Computed values

Compound  Case  Functional  Remark  Energy of the transition state less that on the clean surface, both relative to the gas [eV]
reaction MoO2(acac)2* → MoO2(CH3C(O)CC(CH3)O)(acac)* + H* on Mo(110) precovered with 24.0 B per nm²  1.75 nm² cell, acac: acetylacetonate  optB88-vdW//rev-vdW-DF2  the same calculation in rev-vdW-DF2 missed its lab check on clean surfaces' barriers; the barrier may be too high, as the path starts above the reactants' lowest state; the search may have missed a lower arrangement of the layer; it binds differently on the clean surface  4.02
N$_{2}$O* dissociating to N$_{2}$* + O* on Ru(0001) at 1.9 chd/nm²  1.59 nm² cell, chd: 1,3-cyclohexadiene  RPBE//rev-vdW-DF2  the clean surface's value is doubtful; the clean surface's cell may differ in width  -0.06